DFT results

In-Ga-Zn oxide (amorphous, 3:2:1 metal atomic ratio), O atom (of a hydroxyl; neighbours Ga at 1.93 Å (which has 5 O), In at 2.23 Å (6 O); H at 0.987 Å; 0.99 Å from the defect) at interstitial H (charge +1; as a hydroxyl; nearest metals Ga at 2.4 Å, In at 2.6 Å, Ga at 2.7 Å, Ga at 3.1 Å and Ga at 3.2 Å) by LAK on r²SCAN geometries (remark: such values missed their lab check; a learned potential made the glass; includes a lasting rearrangement of the glass) → ¹⁷O quadrupolar coupling constant C_Q 5.93 MHz, electric field gradient asymmetry parameter 0.71
amorphous In-Ga mixed oxide with a molar In-to-Ga ratio of 1:5, O atom (bonded to 1 In and 2 Ga; 2.77 Å from the defect) at an O vacancy holding one H (charge -1; as H on metal; the missing O was bonded to 3 Ga; nearest metals Ga at 1.8 Å, Ga at 1.8 Å, Ga at 2.0 Å, Ga at 3.3 Å and Ga at 3.6 Å) by r2SCAN (remark: such values missed their lab check; a learned potential made the glass; metals trap two of the electrons, and in HSE06 such forms are almost never as stable as charge +1) → ¹⁷O quadrupolar coupling constant C_Q 6.28 MHz, electric field gradient asymmetry parameter 0.70